Formula & Space group & Method & Remark & Result \\
\hline
C2/c SrAl4O7(110) on P63/mmc MoS2(0001) & - & r²SCAN+rVV10 with HSE06 band edges & - & valence band offset ΔEv (positive if lower in MoS₂) -1.11 eV; conduction band offset ΔEc (positive if lower in MoS₂) 3.03 eV \\
2D heterostructure ScOBr/SiH & - & HSE06 with r²SCAN's spin-orbit shift & - & calculated band gap of SiH 2.91 eV; calculated band gap of ScOBr 4.83 eV \\
TiAlN₂ (001) [P4/mmm] [rock salt (100)]/YCuO₂ (112̄2) [P6₃/mmc] interface, fit 3 & - & r²SCAN+rVV10 with HSE06 band edges & this method failed a lab check: a barrier's change between two metals on one substrate & barrier height ΦBn 0.916 eV; barrier height ΦBp 3.01 eV \\
Pnma LaAsTe(100) on P63/mmc MoTe2(0001) & - & r²SCAN+rVV10 with HSE06 band edges & - & valence band offset ΔEv (positive if lower in MoTe₂) 0.742 eV; conduction band offset ΔEc (positive if lower in MoTe₂) -0.0116 eV \\
NaYS₂ (0001) [R3̄m]/La₂Zr₂O₇ (110) [Fd3̄m] heterostructure & - & r²SCAN+rVV10 with HSE06 band edges & - & valence band offset ΔEv (positive if lower in La₂Zr₂O₇) 1.68 eV; conduction band offset ΔEc (positive if lower in La₂Zr₂O₇) -0.687 eV \\
1L-BiOCl supported on Cu (111) & - & r²SCAN+rVV10 with HSE06 band edges & this method failed a lab check: a barrier's change between two contacts, against spectra & barrier height ΦBp 3.80 eV \\
Ni (100) [Fm3̄m] on Ba₂OTe (001) [P4/nmm] & - & r²SCAN+rVV10 & - & shortest nearest-neighbor distance across the interface 2.78 Å; interfacial dipole shift 3.14 eV \\
Cr(110) on Ti-ended PbTiO3(100) (tetragonal perovskite structure) & - & r²SCAN+rVV10 with HSE06 band edges & - & barrier height ΦBn 0.162 eV \\
TiN (100) [Fm3̄m]/KLaS₂ (101̄4) [R3̄m] interface & - & r²SCAN+rVV10 with HSE06 band edges & this method failed a lab check: a barrier's change between two metals on one substrate & barrier height ΦBn 0.525 eV; barrier height ΦBp 2.92 eV \\
1L-α-In₂Se₃ (tetrahedral In down) supported on NbC (100) & - & r²SCAN+rVV10 & - & work of separation without relaxation 0.494 J/m²; vertical distance between the monolayer and the surface 3.12 Å; work function Φ of the contact 3.65 eV; vacuum level shift on adding the 2D layer 1.68 eV \\
Au (110) [Fm3̄m] on SrN₆ (011) [Fddd] & - & r²SCAN+rVV10 & - & shortest nearest-neighbor distance across the interface 2.29 Å; interfacial dipole shift 0.693 eV \\
NaBr (100) [Fm3̄m] on Ge (100) [Fd3̄m], fit 4 & - & r²SCAN+rVV10 & - & ideal work of separation (W_sep) 0.308 J/m²; shortest nearest-neighbor distance across the interface 2.90 Å; interfacial dipole shift -1.03 eV \\
CaB₂O₄ (101) [Pbcn]/ZnCl₂ (010) [Pna2₁] heterostructure & - & r²SCAN+rVV10 with HSE06 band edges & - & valence band offset ΔEv (positive if lower in ZnCl₂) -0.255 eV; conduction band offset ΔEc (positive if lower in ZnCl₂) 1.40 eV \\
InSe (0001) [P6̄m2]/MoTe₂ (0001) [P6₃/mmc] heterostructure & - & r²SCAN+rVV10 with HSE06 band edges & - & valence band offset ΔEv (positive if lower in MoTe₂) -0.455 eV; conduction band offset ΔEc (positive if lower in MoTe₂) -0.562 eV \\
film of Sn (100) on N-terminated Ta₂N (112̄1) (ε-Fe2N type) & - & r²SCAN+rVV10 & - & separation work 1.21 J/m²; interface distance d_int 1.99 Å \\
LaMg (100) [Pm3̄m] on ScB₁₂ (100) [Fm3̄m] & - & r²SCAN+rVV10 & - & ideal work of separation (W_sep) 3.28 J/m²; shortest nearest-neighbor distance across the interface 2.44 Å; work function of LaMg minus that of ScB₁₂ -2.53 eV \\
P63/mmc SrAgP(10-10) on P-4m2 InGaP2(100) [zincblende (110)] & - & r²SCAN+rVV10 & - & ideal work of separation (W_sep) 0.655 J/m²; shortest nearest-neighbor distance across the interface 2.35 Å; interfacial dipole shift -1.04 eV \\
AlₓGa₁₋ₓN (x = 0.8125)/AlₓGa₁₋ₓN (x = 0.5625) heterojunction on a (0001) AlN substrate & - & HSE06+SOC & - & conduction band offset ΔEc (positive if lower in Al₀.₈₁₂₅Ga₀.₁₈₇₅N) -0.370 eV; calculated band gap of Al₀.₈₁₂₅Ga₀.₁₈₇₅N 5.18 eV; calculated band gap of Al₀.₅₆₂₅Ga₀.₄₃₇₅N 4.54 eV \\
GaSb/In0.5625Al0.0625Ga0.375As0.5Sb0.5 on GaSb(001) & - & HSE06+SOC & - & conduction band offset ΔEc (positive if lower in GaSb) -0.452 eV; valence band offset ΔEv (positive if lower in In₀.₅₆₂₅Al₀.₀₆₂₅Ga₀.₃₇₅As₀.₅Sb₀.₅) 0.238 eV; calculated band gap of GaSb 0.589 eV; calculated band gap of In₀.₅₆₂₅Al₀.₀₆₂₅Ga₀.₃₇₅As₀.₅Sb₀.₅ 0.375 eV \\
I41/amd YSi2(101) on Pnma NiSi(111), fit 4 & - & r²SCAN+rVV10 & - & ideal work of separation (W_sep) 2.62 J/m²; shortest nearest-neighbor distance across the interface 2.26 Å; work function of YSi₂ minus that of NiSi -0.949 eV \\
GaCdCuS₃ & #8 & DD-r²SCANH with spin-orbit coupling & - & energy by which the lowest direct gap exceeds the band gap with the DD-r2SCANH functional 0.00 eV \\
Pt/ZnTe (001) metal-semiconductor junction & - & r²SCAN & - & specific interface energy γi 0.288 J/m² \\
1L-Bi₂Se₃ supported on Hf (0001) & - & r²SCAN+rVV10 & the sheet didn't stay whole & work of separation without relaxation 5.32 J/m²; vertical distance between the monolayer and the surface 1.96 Å; work function Φ of the contact 4.60 eV; vacuum level shift on adding the 2D layer 0.223 eV \\
I4/mcm TiSb2(112) on C2/c Nb2O5(100) & - & r²SCAN+rVV10 & this method failed a lab check: work of separation & ideal work of separation (W_sep) 1.02 J/m² \\